Calculated properties

With DFT-PBEsol, we obtain for Na2HgGeO4 (Pmm2) a lattice constant a of 2.967 Å, a lattice constant b of 4.298 Å, a lattice constant c of 7.490 Å, a density of 6.664 g/cm³, a mean distance to the nearest neighbour of 2.095 Å and a shortest distance from Na to its first shell of neighbours of 2.166 Å.
Calculations on RuNiAl2 (Cmmm) (P4/mmm order with 67% unlike pairs) with DFT-PBEsol yield a lattice constant a of 6.026 Å, a lattice constant b of 11.54 Å, a lattice constant c of 2.880 Å, a density of 7.090 g/cm³ and a mean distance to the nearest neighbour of 2.534 Å.